compound & symmetry & case & functional & reflectivity at 633 nm (DMFT) [%] & DMFT absorption coefficient at 633 nm [per μm] & photon energy at α = 5 × 10⁴ cm⁻¹ for an insulator in DMFT [eV] & solar-weighted absorptance of the 200-nm-thick insulator film from dynamical mean-field theory [%] \\
\hline
SrRuO$_4$ & I4$_1$/a, No. 88 & double counting: following, bands: r2scan, kelvin: 600, wavelength: 633 & r2SCAN+DMFT at 600 K with a U on the anions & 13 & 0.1 & 0.8 & 27 \\